Task: estimate the HSE06 on r2SCAN geometries result for In2O3 (Ia-3) at a substitutional Br doping level of 1.9×10²¹/cm³ (4.17% of O positions) (periodic neutral impurities, r2SCAN lattice of the undoped host, spin-orbit coupling neglected) (remark: not checked against measurements).
Answer: no. of mobile electrons per dopant atom 1 and calculated undoped band-gap energy Eg0 2.587 eV

Task: estimate the TASK on r2SCAN geometries result for c-SrTiO3:Ta (Pm-3m) with Ta_Ti on 12.5% of Ti sites, 2.1×10²¹ cm⁻³ (periodic neutral impurities, r2SCAN lattice of the undoped host, spin-orbit coupling neglected) (remark: not checked against measurements; forms that distort the whole host were lower).
Answer: no. of mobile electrons per dopant atom 1

Q: What does r2SCAN meta-GGA give for P6_3mc InN with a substitutional Ge_In concentration of 8.9×10²⁰ cm⁻³ (2.78% of In sites) (periodic neutral impurities, r2SCAN lattice of the undoped host, spin-orbit coupling neglected) (remark: not checked against measurements)?
A: The no. of mobile electrons per dopant atom is 1.

Task: estimate the HSE06 on r2SCAN geometries result for MgZnO2 (Pmc21) with Cl on 6.25% of the O sites (2.6×10²¹ cm⁻³) (ordered alloy, periodic array of neutral dopants, site beside 2 Mg and 2 Zn, at the undoped r2SCAN lattice, site symmetry m, no spin-orbit coupling) (remark: not checked against measurements; another form is close in energy, and other methods may prefer it).
Answer: no. of mobile electrons per dopant atom 1

Q: What does TASK on r2SCAN geometries give for AlP (space group F-43m) doped with 7.6×10²⁰ cm⁻³ S occupying 3.12% of the P sublattice (periodic neutral impurities, r2SCAN lattice of the undoped host, spin-orbit coupling neglected) (remark: not checked against measurements)?
A: The no. of mobile electrons per dopant atom is 1.

Q: What does TASK on r2SCAN geometries give for GaSb (space group F-43m) doped with 2.7×10²⁰ cm⁻³ Te occupying 1.56% of the Sb sublattice (neutral dopant repeated periodically, cell clamped at the dopant-free r2SCAN+rVV10 lattice, SO coupling ignored) (remark: not checked against measurements)?
A: The no. of mobile electrons per dopant atom is 1.

Task: estimate the r2SCAN meta-GGA result for AlP (space group F-43m) doped with 7.6×10²⁰ cm⁻³ Se occupying 3.12% of the P sublattice (periodic neutral impurities, r2SCAN lattice of the undoped host, spin-orbit coupling neglected) (remark: not checked against measurements).
Answer: no. of mobile electrons per dopant atom 1

Task: estimate the TASK on r2SCAN geometries result for AlAs (space group F-43m) doped with 3.4×10²⁰ cm⁻³ S occupying 1.56% of the As sublattice (periodic neutral impurities, r2SCAN lattice of the undoped host, spin-orbit coupling neglected) (remark: not checked against measurements).
Answer: no. of mobile electrons per dopant atom 1

Task: estimate the LAK on r2SCAN+rVV10 geometries result for HfS2 (P-3m1) with 11.1% of the Hf sites occupied by Ta (1.7×10²¹ cm⁻³) (bulk layered material, ordered neutral dopants, lattice constants fixed at pristine r2SCAN+rVV10 values, SOC neglected) (remark: not checked against measurements; one dopant per cell can't show mixed charge states).
Answer: no. of mobile electrons per dopant atom 1

Q: What does r2SCAN meta-GGA give for InAlP2 (P-4m2) with Si on 3.12% of the In sites (3.4×10²⁰ cm⁻³) (ordered alloy, periodic array of neutral dopants, at the undoped r2SCAN lattice, no spin-orbit coupling) (remark: not checked against measurements)?
A: The no. of mobile electrons per dopant atom is 1.

Task: estimate the TASK on r2SCAN geometries result for InSb (space group F-43m) doped with 4.5×10²⁰ cm⁻³ Sn occupying 3.12% of the In sublattice (neutral dopant repeated periodically, cell clamped at the dopant-free r2SCAN+rVV10 lattice, SO coupling ignored) (remark: not checked against measurements).
Answer: no. of mobile electrons per dopant atom 1

Task: estimate the HSE06 on r2SCAN geometries result for ZnTe (F-43m) with Cl on 6.25% of the Te sites (1.1×10²¹ cm⁻³) (periodic array of neutral dopants, at the undoped r2SCAN+rVV10 lattice, no spin-orbit coupling) (remark: not checked against measurements).
Answer: no. of mobile electrons per dopant atom 1 and calculated undoped band-gap energy Eg0 2.283 eV

Q: What does LAK on r2SCAN geometries give for ZnO (P63mc) with V on 6.25% of the Zn sites (2.6×10²¹ cm⁻³) (periodic array of neutral dopants, at the undoped r2SCAN lattice, no spin-orbit coupling) (remark: not checked against measurements; one dopant per cell can't show mixed charge states)?
A: The no. of mobile electrons per dopant atom is 1.

Q: What does r2SCAN meta-GGA give for InGaZnO4 (R3m) with [Sn_Zn] = 7.7×10²⁰ cm⁻³ (6.25% of all Zn sites) (non-SOC calculation, crystal with distinct Ga and Zn layers, ordered array of charge-neutral dopants, undoped lattice constants from r2SCAN) (remark: not checked against measurements; one dopant per cell can't show mixed charge states)?
A: The no. of mobile electrons per dopant atom is 2.

Task: estimate the r2SCAN meta-GGA result for Si3Ge (P-4m2) doped with 3.8×10²⁰ cm⁻³ phosphorus (1.04% of the Si sites) (ordered alloy, q = 0 dopants in a periodic supercell, 4 Si first neighbours, undoped-host r2SCAN lattice parameters, -42m site symmetry, scalar-relativistic) (remark: not checked against measurements; another form is close in energy, and other methods may prefer it).
Answer: no. of mobile electrons per dopant atom 1

Task: estimate the r2SCAN meta-GGA result for diamond (Fd-3m) with 0.781% of the C atoms replaced by As (1.4×10²¹ cm⁻³) (periodic neutral impurities, r2SCAN lattice of the undoped host, spin-orbit coupling neglected) (remark: not checked against measurements).
Answer: no. of mobile electrons per dopant atom 1

Q: What does LAK on r2SCAN geometries give for anatase TiO2 (I41/amd) with H/(H+O) = 1.56% (9.1×10²⁰ cm⁻³) (periodic neutral impurities, r2SCAN lattice of the undoped host, spin-orbit coupling neglected) (remark: not checked against measurements)?
A: The no. of mobile electrons per dopant atom is 1.

Q: What does r2SCAN meta-GGA give for InGaZnO4 (space group R3m) doped with 1.4×10²¹ cm⁻³ P on 11.1% of the Ga sites (crystal with separate Ga and Zn layers, neutral dopants in a periodic supercell, undoped r2SCAN lattice parameters, Cs site symmetry, without SOC) (remark: not checked against measurements; another form is close in energy, and other methods may prefer it)?
A: The no. of mobile electrons per dopant atom is 2.

Task: estimate the TASK on r2SCAN geometries result for Zn2SnO4 (P4122) with 3.12% of the O sites occupied by H (1.5×10²¹ cm⁻³) (supercell with periodic neutral dopants, first shell 3 Zn and 1 Sn, lattice vectors of the undoped host (r2SCAN), local symmetry 1, scalar-relativistic (no SOC)) (remark: not checked against measurements).
Answer: no. of mobile electrons per dopant atom 1

Q: What does TASK on r2SCAN geometries give for Pmc21 MgZnO2 doped with 1.3×10^21 cm^-3 Si on Zn sites (6.25% substitution) (ordered alloy supercell, periodic charge-neutral doping, pristine r2SCAN lattice constants, SOC not included) (remark: not checked against measurements)?
A: The no. of mobile electrons per dopant atom is 2.

Q: What does r2SCAN meta-GGA give for anatase TiO2 (I41/amd) with F/(F+O) = 0.781% (4.6×10²⁰ cm⁻³) (periodic neutral impurities, r2SCAN lattice of the undoped host, spin-orbit coupling neglected) (remark: not checked against measurements)?
A: The no. of mobile electrons per dopant atom is 1.